compound & case & method & remark & result \\
\hline
clean (111) surface of copper & reaction [C4H10N]* + Ru(EtCp)2 → EtCp* + [C4H10N]Ru(EtCp) (Ru(EtCp)2 = bis(ethylcyclopentadienyl)ruthenium) at a full inhibitor layer of butylamine (bound by BuNH2 → C4H10N* + ½ H2; 6.1 per nm²), lateral cell area 1.48 nm², under 10 Pa of gas & transition-state theory on rev-vdW-DF2//r²SCAN+rVV10 & not checked against measurements; a surface atom is drawn up, over an unknown barrier; an inhibitor lifts off the surface, over an unknown barrier; from a constrained structure, not a true saddle; with estimated vibrations & log10 of the first-order rate constant for reaction of the adsorbed species, in s⁻¹, at 250 °C -38.8 \\
hydroxylated monoclinic ZrO2(-111), with 4.5 bridging OH per nm² & reaction O-H* + Ru(PhEt)(Et-chd) → O-Ru(Et-chd)(PhEt·H)* (Ru(PhEt)(Et-chd) = (1-ethyl-1,4-cyclohexadiene)(ethylbenzene)ruthenium), 1.33 nm² cell, gas at 10 Pa & transition-state theory on rev-vdW-DF2//r²SCAN+rVV10 & this method missed its lab check on sticking probabilities; a higher saddle may lie on the way; a lower path may exist; with estimated vibrations & log10 of the first-order rate constant for reaction of the adsorbed species, in s⁻¹, at 250 °C -8.2 \\
amorphous Al$_2$O$_3$ with 7.2 OH/nm² & reaction ethanedithiol → C2H5S2* + H* (by S-H scission; ethanedithiol = 1,2-ethanedithiol), lateral cell area 1.11 nm², under 10 Pa of gas & transition-state theory on rev-vdW-DF2//r²SCAN+rVV10 & this method missed its lab check on sticking probabilities; one patch of a glass that a learned potential made; the slab has a lower form; with estimated vibrations & log10 of the first-order rate constant for reaction of the adsorbed species, in s⁻¹, at 250 °C 5.5 \\
amorphous HfO$_2$ with 6.7 OH/nm² & reaction HfCp2Cl2 → HfC10H10Cl* + Cl* (HfCp2Cl2 = dichlorobis(cyclopentadienyl)hafnium), lateral cell area 1.19 nm², under 10 Pa of gas & transition-state theory on rev-vdW-DF2//r²SCAN+rVV10 & this method missed its lab check on sticking probabilities; one patch of a glass that a learned potential made; the saddle covers only part of the step; with estimated vibrations & log10 of the first-order rate constant for reaction of the adsorbed species, in s⁻¹, at 250 °C 1.1 \\
amorphous Ta$_2$O$_5$ with 4.7 OH/nm² & reaction [C2H3O2]* + MoCl5 → Cl* + [C2H3O2]MoCl4* at a full inhibitor layer of acetic acid (bound by AcOH + OH* → C2H3O2* + H2O; 3.9 per nm²), less one molecule per cell,, lateral cell area 1.27 nm², under 10 Pa of gas & transition-state theory on HSE06-D3(BJ)//r²SCAN+rVV10 & not checked against measurements; a higher saddle may lie on the way; an unconfirmed saddle; one patch of a glass that a learned potential made; other bonds change too; the slab has a lower form; with estimated vibrations & log10 of the first-order rate constant for reaction of the adsorbed species, in s⁻¹, at 400 °C 9.2 \\
clean (0001) surface of ruthenium & reaction Ta(NMe2)5 → Ta(NMe2)4* + NMe2* (Ta(NMe2)5 = pentakis(dimethylamido)tantalum) at a full inhibitor layer of bis(dimethylamino)dimethylsilane (bound by SiMe2(NMe2)2 → SiC6H17N2* + ½ H2; 1.9 per nm²), lateral cell area 1.57 nm², under 10 Pa of gas & transition-state theory on optB88-vdW//r²SCAN+rVV10 & not checked against measurements; an unconfirmed saddle; the inhibitors move aside, over an unknown barrier; with estimated vibrations & log10 of the first-order rate constant for reaction of the adsorbed species, in s⁻¹, at 250 °C -14.9 \\
Cu2O(100) with 5.6 bridging OH per nm² (a model of copper's native oxide) & reaction Mo(MeCp)(CO)2(NO) → Mo(MeCp)(CO)(NO)* + CO (Mo(MeCp)(CO)2(NO) = dicarbonyl(methylcyclopentadienyl)(nitrosyl)molybdenum), 1.43 nm² cell, gas at 10 Pa & transition-state theory on rev-vdW-DF2//r²SCAN+rVV10 & this method missed its lab check on sticking probabilities; with estimated vibrations & log10 of the first-order rate constant for reaction of the adsorbed species, in s⁻¹, at 250 °C -2.4 \\
low-cristobalite SiO$_2$(101) carrying 4.9 surface-bound OCH$_3$ species per nm² & reaction BuSH → SBu* + H* (by S-H scission, opening one of the surface's Si-O bonds; BuSH = butanethiol), lateral cell area 1.63 nm², under 10 Pa of gas & transition-state theory on HSE06-D3(BJ)//r²SCAN+rVV10 & r2SCAN+rVV10 missed its lab check on sticking probabilities; with estimated vibrations & log10 of the first-order rate constant for reaction of the adsorbed species, in s⁻¹, at 250 °C -8.3 \\
clean (110) surface of tungsten & reaction HfCp(NMe2)3 → Hf(C5H5)(NMe2)2* + NMe2* (HfCp(NMe2)3 = (cyclopentadienyl)tris(dimethylamido)hafnium) at a full inhibitor layer of trimethylamine (bound by NMe3 → C3H8N* + ½ H2; 3.4 per nm²), lateral cell area 1.48 nm², under 10 Pa of gas & transition-state theory on rev-vdW-DF2//r²SCAN+rVV10 & not checked against measurements; from a constrained structure, not a true saddle; with estimated vibrations & log10 of the first-order rate constant for reaction of the adsorbed species, in s⁻¹, at 250 °C -29.5 \\
amorphous Si$_3$N$_4$ with 4.3×10¹⁴ cm⁻² NH$_2$ and 4.3×10¹⁴ cm⁻² NH & reaction [CH3O3S]* + Ru(EtCp)2 → EtCp* + [CH3O3S]Ru(EtCp) (Ru(EtCp)2 = bis(ethylcyclopentadienyl)ruthenium) at a full inhibitor layer of methanesulfonic acid (bound by MeSO3H + NH2* → CH3SO3* + NH3; 3.4 per nm²), less one molecule per cell,, lateral cell area 1.16 nm², under 10 Pa of gas & transition-state theory on ωB97M-V//r²SCAN+rVV10 & not checked against measurements; from a constrained structure, not a true saddle; its edge-sharing tetrahedra may be unusually reactive; one patch of a glass that a learned potential made; the slab has a lower form; with estimated vibrations & log10 of the first-order rate constant for reaction of the adsorbed species, in s⁻¹, at 250 °C -39.3 \\
AlN(0001) surface terminated by NH$_2$ on three quarters of the top Al and by NH$_3$ on the remaining quarter & reaction N-H* + Ru(dmbd)(CO)3 → N-Ru(CO)3(dmbd·H)* (Ru(dmbd)(CO)3 = tricarbonyl(2,3-dimethylbutadiene)ruthenium), lateral cell area 1.00 nm², under 10 Pa of gas & transition-state theory on rev-vdW-DF2//r²SCAN+rVV10 & this method missed its lab check on sticking probabilities; the polar slab has an unscreened field; with estimated vibrations & log10 of the first-order rate constant for reaction of the adsorbed species, in s⁻¹, at 250 °C -10.1 \\
model native oxide of Mo: a-MoO$_3$, 4.1 OH nm⁻² & reaction Hacac → acac* + H* (by O-H scission; Hacac = acetylacetone (enol)), lateral cell area 1.46 nm², under 10 Pa of gas & transition-state theory on rev-vdW-DF2//r²SCAN+rVV10 & this method missed its lab check on sticking probabilities; a structure isn't fully relaxed; one patch of a glass that a learned potential made; with estimated vibrations & log10 of the first-order rate constant for reaction of the adsorbed species, in s⁻¹, at 250 °C 9.6 \\
bare TiN(100) & reaction MoOCl4 → MoOCl3* + Cl* at a full inhibitor layer of butanethiol (bound by BuSH → C4H9S* + ½ H2; 5.6 per nm²), 1.78 nm² cell, gas at 10 Pa & transition-state theory on optB88-vdW//r²SCAN+rVV10 & not checked against measurements; from a constrained structure, not a true saddle; its electronic state is in doubt; the adsorbed precursor is ionized, so this holds only at about one per cell; the inhibitors move aside, over an unknown barrier; the reference layer relaxed to a lower form; with estimated vibrations & log10 of the first-order rate constant for reaction of the adsorbed species, in s⁻¹, at 400 °C -8.6 \\
clean (0001) surface of cobalt & reaction Ru(EtCp)2 → C14H17Ru* + H* (by C-H scission; Ru(EtCp)2 = bis(ethylcyclopentadienyl)ruthenium) at a full inhibitor layer of (dimethylamino)trimethylsilane (bound by SiMe3(NMe2) → SiC5H14N* + ½ H2; 2.0 per nm²), less one molecule per cell,, lateral cell area 1.47 nm², under 10 Pa of gas & transition-state theory on optB88-vdW//r²SCAN+rVV10 & not checked against measurements; the top may be a constrained point on the way into the layer; with estimated vibrations & log10 of the first-order rate constant for reaction of the adsorbed species, in s⁻¹, at 250 °C 2.1 \\
clean (110) surface of molybdenum & reaction MoCl5 → MoCl4* + Cl* at a full inhibitor layer of trimethoxy(propyl)silane (bound by Si(nPr)(OMe)3 → SiC5H13O2* + CH2O* + ½ H2; 2.0 per nm²), less one molecule per cell,, lateral cell area 1.54 nm², under 10 Pa of gas & transition-state theory on rev-vdW-DF2//r²SCAN+rVV10 & not checked against measurements; its electronic state is in doubt; with estimated vibrations & log10 of the first-order rate constant for reaction of the adsorbed species, in s⁻¹, at 400 °C 10.0 \\
amorphous TiO$_2$ with 4.1 OH/nm² & reaction O-H* + Ru(tmm)(CO)3 → O-Ru(CO)3(tmm·H)* (Ru(tmm)(CO)3 = tricarbonyl(trimethylenemethane)ruthenium) at a full inhibitor layer of trimethoxy(propyl)silane (bound by Si(nPr)(OMe)3 + H* → SiC5H13O2* + CH4O; 2.0 per nm²), lateral cell area 1.46 nm², under 10 Pa of gas & transition-state theory on ωB97M-V//r²SCAN+rVV10 & not checked against measurements; one patch of a glass that a learned potential made; with estimated vibrations & log10 of the first-order rate constant for reaction of the adsorbed species, in s⁻¹, at 250 °C -7.2 \\
amorphous Si$_2$N$_2$O slab bearing NH$_2$ (1.7 nm⁻²), OH (3.4 nm⁻²) and NH (3.4 nm⁻²) & reaction O-[C3H9Si]* + HfCl4 → O-HfCl3* + [C3H9Si]Cl at a full inhibitor layer of (dimethylamino)trimethylsilane (bound by SiMe3(NMe2) + H* → SiC3H9* + C2H7N; 2.5 per nm²), less one molecule per cell,, lateral cell area 1.18 nm², under 10 Pa of gas & transition-state theory on optB88-vdW//r²SCAN+rVV10 & not checked against measurements; its edge-sharing tetrahedra may be unusually reactive; one patch of a glass that a learned potential made; the slab has a lower form; with estimated vibrations & log10 of the first-order rate constant for reaction of the adsorbed species, in s⁻¹, at 250 °C -3.0 \\
amorphous InGaZnO$_4$ with 6.9 OH/nm² & reaction O-H* + HfCl4 → O-HfCl3* + HCl at a full inhibitor layer of butanethiol (bound by BuSH + OH* → C4H9S* + H2O; 5.2 per nm²), lateral cell area 1.16 nm², under 10 Pa of gas & transition-state theory on optB88-vdW//r²SCAN+rVV10 & not checked against measurements; a higher saddle may lie on the way; from a constrained structure, not a true saddle; one patch of a glass that a learned potential made; the slab has a lower form; the true top may be higher; with estimated vibrations & log10 of the first-order rate constant for reaction of the adsorbed species, in s⁻¹, at 250 °C 2.8 \\